Computed values

Crystal & Space group & Case & Method & Mean density of states in a window of roughly ±0.2 eV centred on E_F [states/eV per atom] \\
\hline
NNi2Sn2Sr2 & C2/m, no. 12 & (010) slab, d_slab = 6.2 Å & DFT (r2SCAN) & 0.514 \\
Ag2V3 & I4/mmm, no. 139 & (110) slab, d_slab = 6.4 Å & HISS & 0.435 \\